DFT results

[r2SCAN+rVV10] unsupported 8-cation-layer (011) slab cleaved from ferroelectric o-ZrO2 (Pca21), polar axis ∥ c, 1 (3 O → 2 N)/38 Å² per face (remark: not checked against measurements): relative change in interlayer spacing from the bulk value for cation layers 7 and 8 (layer 1 at the positive face of the polarisation) = -8.5 %
[PBEsol on HSE06 geometries] rutile (TiO2), substitutional Ta impurity at the Ti site, charge 0, spin 1/2, about C2v symmetry, nucleus: Ta with 6 O at 1.96 to 1.99 Å, part of the defect, 8.86 Å from the atom with the most spin (remark: transition-metal guests' couplings missed their lab check; the defect's images may have set the spin's place; the PAW potential made test molecules' isotropic parts too large; the isotropic part lacks core polarization): ¹⁸¹Ta isotropic hyperfine constant a = -0.23 MHz
[RPBE] diffusion of the pair of substitutional As and a vacancy on Si sites along the (211) twin boundary in C11b WSi2 (remark: not checked against measurements): segregation energy referenced to the identical defect in bulk WSi2 (negative values favor segregation) = -0.76 eV
[rev-vdW-DF2] the reaction MoO2(acac)2* → MoO2(CH3C(O)CC(CH3)O)(acac)* + H* on Mo(110) precovered with 1.1 acac per nm², 1.75 nm² cell, acac: acetylacetonate (remark: this method missed its lab check on clean surfaces' barriers; the barrier may be far too high, as the path may not begin at the reactant's lowest pose; the search may have missed a lower arrangement of the layer; the clean surface's value is doubtful): change in transition-state energy from the clean surface, with both energies relative to the gas = 0.04 eV